First-principles data

compound & symmetry & system & functional & γ$_{surf}$ [J/m2] \\
\hline
orthorhombic Sr$_{2}$Hg$_{4}$Nb$_{3}$O$_{10}$ & Cmmm, no. 65 & (0 1 0) surface plane & r²SCAN+rVV10 & 0.33 \\
triclinic Cd$_{2}$ZnGaSi$_{2}$As$_{5}$S & P1, no. 1 & (0 1 0) surface plane & DFT (r2SCAN) & 0.52 \\